{"compound": "fcc copper(111) surface", "system": "t_film = 16.4 Å", "method": "DFT (PBEsol)", "mean density of states in a window of roughly ±0.2 eV centred on E_F [states/eV per atom]": 0.309}